Computed values

Crystal & Symmetry & Theory & Result \\
\hline
Cd$_{2}$CP$_{2}$O$_{6}$Cl$_{2}$·5H$_{2}$O & P$\bar{1}$, #2 & r2SCAN+rVV10 & 11 component of the elastic stiffness tensor in Voigt notation 70.3 GPa; 12 component of the elastic stiffness tensor in Voigt notation 16.5 GPa; 13 component of the elastic stiffness tensor in Voigt notation 18.1 GPa; 22 component of the elastic stiffness tensor in Voigt notation 62.4 GPa; 23 component of the elastic stiffness tensor in Voigt notation 11.7 GPa; 33 component of the elastic stiffness tensor in Voigt notation 53.2 GPa \\
K6TeO6 & R-3 & DFT (r2SCAN) & mean Bader basin volume V$_{Bader}$ of K 19.7 Å^3; mean Bader basin volume V$_{Bader}$ of Te 9.2 Å^3; mean Bader basin volume V$_{Bader}$ of O 16.6 Å^3 \\
Ca$_{4}$AuInPb$_{2}$ & R$\bar{3}$m, #166 & DFT (r2SCAN) & CIELAB lightness 85; a* value 3; b* 11; chroma C* 12 \\
Cr$_{3}$AlC & Pm$\bar{3}$m, #221 & DFT (r2SCAN) & chromium 3d density of states at the Fermi energy per eV per chromium atom 0.62; aluminum 3p density of states at the Fermi energy per eV per aluminum atom 0.006; carbon 2p density of states at the Fermi energy per eV per carbon atom 0.020 \\